At the HSE06 level, Ca on Hf's site next to interstitial Cu in monoclinic HfO2 (P21/c) (charge 0, spin 1/2, about C1 symmetry, nucleus: Cu with 4 O at 1.90 to 1.94 Å, 1 Ca at 2.52 Å and 1 Hf at 2.58 Å, part of the defect and with the most spin) (remark: transition-metal guests' couplings missed their lab check; much of the isotropic part may be the PAW potential's error; the orbital term is left out, and may be large) shows an isotropic ⁶³Cu HFCC of -367 MHz.